Compound & Symmetry & Case & Method & Result \\
\hline
hafnium tin sulfide HfSnS$_{4}$ & C2/m & bismuth atom occupying a tin lattice site (Bi$_\text{Sn}$), 1 out of 6 & r2SCAN+D3(BJ)-ATM & substitution energy 1.2 eV \\
calcium titanium tin oxide Ca$_{2}$Ti$_{2}$SnO$_{8}$ & C2/m & (110) facet, 15.8 Å slab & r²SCAN & ionization potential 6.4 eV \\
V$_{11}$Ru intermetallic & C2/m & tantalum atom occupying a vanadium lattice site (Ta$_\text{V}$) (site 3 of 5), 1 out of 22 & HSE06 & density of states within about 0.4 eV of the Fermi level 0.946 states/eV per atom \\
stannite Cu2CdSnS4 & I-42m & Hg substituting for Cu, 1 in 8 & r²SCAN & substitution energy 1.4 eV \\